First-principles data

Task: estimate the r2SCAN+rVV10 result for Zn<sub>4</sub>CdTe<sub>5</sub> (#156).
Answer: 5p-projected electron count per Te site in the occupied bands 5.1 and centroid of the occupied Te 5p PDOS (E<sub>VBM</sub> = 0) -2.61 eV

Task: estimate the r²SCAN result for Sc2Ni2Ag (P4/mbm).
Answer: formation energy from the elements -0.38 eV/atom

Q: What does r²SCAN give for MnCr<sub>3</sub>Zr<sub>2</sub> (#12)?
A: The orbital-resolved DOS at E<sub>F</sub> for Zr 4d (eV⁻¹ per Zr atom) is 0.70, the orbital-resolved DOS at E<sub>F</sub> for Cr 3d (eV⁻¹ per Cr atom) is 0.50 and the orbital-resolved DOS at E<sub>F</sub> for Mn 3d (eV⁻¹ per Mn atom) is 0.53.

Task: estimate the r²SCAN result for Zr3TlS (Cmcm).
Answer: atomic volume 21.2 Å3/atom

Task: estimate the r²SCAN result for CuZr<sub>2</sub>Ge<sub>2</sub> (#12).
Answer: real part of the dielectric function at 633 nm 6.6 and imaginary dielectric function ε<sub>2</sub>(633 nm) 20

Q: What does r2SCAN+rVV10 give for YbSmSe<sub>3</sub> (#63)?
A: The elastic constant C<sub>11</sub> is 133 GPa, the elastic constant C<sub>12</sub> is 40.3 GPa, the elastic constant C<sub>13</sub> is 40.1 GPa, the elastic constant C<sub>22</sub> is 87.9 GPa, the elastic constant C<sub>23</sub> is 60.4 GPa and the elastic constant C<sub>33</sub> is 103 GPa.

Q: What does r²SCAN give for Pd<sub>3</sub>RuSc<sub>4</sub> (#123)?
A: The unscreened Drude plasma frequency ħω_p is 5.43 eV, the minimum principal-axis bare plasma energy ħω_p,min is 5.00 eV, the lowest volume plasmon energy E<sub>p</sub> is 10.98 eV, the quasi-static Q<sub>LSPR</sub> (−ε<sub>1</sub>/ε<sub>2</sub>) at 633 nm is 0.41, the solar absorptance of an opaque sample is 40 % and the visible light transmittance of a 10 nm film is 44 %.

Task: estimate the r²SCAN result for Y2MnPd3Si4 (#115).
Answer: average net Bader charge per Y atom 1.74 e, average net Bader charge per Mn atom 0.52 e, average net Bader charge per Pd atom -0.88 e and average net Bader charge per Si atom -0.34 e